(210) Y4ON3 surface (No. 221), terminated by half a layer of Y2N2, with Y2ON beneath; r2SCAN meta-GGA; mean surface energy 1.87 J/m²; mean tensile surface stress averaged over directions 1.6 N/m
Cs2Mo3As3 (P-6m2), (10-10) surface, ending in half a plane of Cs over As and, on the other side, ending in half a plane of Cs over Cs; r2SCAN+rVV10; mean surface energy 0.43 J/m²; mean tensile surface stress averaged over directions 0.3 N/m
(001) YPdPtSi2 surface (No. 129), Y-terminated, with Pt beneath and, on the other side, Si-terminated, with 2 Pd beneath; r2SCAN meta-GGA; mean surface energy 1.75 J/m²; mean tensile surface stress averaged over directions 0.0 N/m
(001) Zr8O3N surface (No. 12), terminated by 2 O, with 2 Zr beneath and, on the other side, terminated by 2 Zr, with 2 Zr and ON beneath; r2SCAN meta-GGA; mean surface energy 1.88 J/m²; mean tensile surface stress averaged over directions 0.4 N/m
(100) Sr6Y2Al4O15 surface (No. 5), O-terminated, with O and Al beneath and, on the other side, O-terminated, with O and SrYO beneath; r2SCAN meta-GGA; mean surface energy 1.19 J/m²; filled surface states above valence top 0.95 eV; empty surface states below conduction bottom 0.46 eV; mean tensile surface stress averaged over directions 1.1 N/m
(100) Co3SnB surface (No. 221), CoSn-terminated, with Co2B beneath and, on the other side, Co2B-terminated, with CoSn beneath; r2SCAN meta-GGA; mean surface energy 1.71 J/m²; mean tensile surface stress averaged over directions 1.9 N/m
(001) Y3RhSi3 surface (No. 12), Y-terminated, with Rh beneath and, on the other side, Si-terminated, with Y beneath; r2SCAN meta-GGA; mean surface energy 1.28 J/m²; mean tensile surface stress averaged over directions 1.7 N/m
(311) TiV2O4 surface (No. 227), terminated by 4 O, with Ti, 3 V, Ti, 4 O and V beneath and, on the other side, V-terminated, with 4 O beneath; r2SCAN+U; mean surface energy 1.61 J/m²; filled surface states above valence top 0.13 eV; empty surface states below conduction bottom 0.59 eV; mean tensile surface stress averaged over directions 0.2 N/m
Ti2Se3 (R-3), (0001) surface, ending in Ti over 3 Se and, on the other side, ending in 3 Se over 3 Ti; r2SCAN meta-GGA; mean surface energy 0.70 J/m²; mean tensile surface stress averaged over directions -0.3 N/m
(001) ordered Mg0.25Cd0.5Zn0.25Te surface (No. 82), terminated by half a layer of CdZn, with 2 Te beneath; r2SCAN+rVV10; mean surface energy 0.67 J/m²; filled surface states above valence top 0.41 eV; empty surface states below conduction bottom 0.15 eV; mean tensile surface stress averaged over directions 0.1 N/m
Cd2TeSe (P3m1), (10-12) surface, ending in half a plane of Cd over Te and, on the other side, ending in half a plane of Cd over Se; r2SCAN+rVV10; mean surface energy 0.51 J/m²; filled surface states above valence top 0.24 eV; mean tensile surface stress averaged over directions 0.1 N/m
NdPt2B (P6222), (10-11) surface, ending in Nd over NdPt and, on the other side, ending in NdPt over Pt; r2SCAN meta-GGA; mean surface energy 1.62 J/m²; mean tensile surface stress averaged over directions 1.8 N/m